Computed values

NaO in Cmce
functional: PBEsol+D3
theoretical bandgap energy: 2.4 eV

Ga2AuBa, (11-20) film, about 9 Å thick (on the ordered crystal's own axes), with Al for the outermost Ga
functional: PBEsol
near-Fermi-level density of states (DOS, window half-width ≈ 0.2 eV): 0.592 states/eV per atom

(110) MnGe4Se5 surface in I4, no. 79, 12.3 Å film
functional: LDA
maximum atom-resolved spin moment: 4.092 Bohr magnetons

K2Zn3O4 in C2/c, N substituting for O (site 1 of 2), 1 in 16
functional: r²SCAN
total spin magnetic moment of the cell: 1 Bohr magnetons
maximum atom-resolved spin moment: 0.584 Bohr magnetons